wurtzite GaN (P63mc, No. 186), iron in an interstitial position (Fe_i), charge +1, spin 3/2, about C3v symmetry, nucleus: Ga with 4 N at 1.92 to 2.01 Å and 1 Fe at 2.53 Å, 2.53 Å from the atom with the most spin, mean of 3 alike; r2SCAN on HSE06 geometries (remark: the isotropic part lacks core polarization; in a test radical the isotropic part was over 25% off the all-electron value); isotropic hf interaction constant a of ⁶⁹Ga -3.66 MHz; ⁶⁹Ga anisotropic hyperfine parameter b (A∥ = a + 2b) -0.58 MHz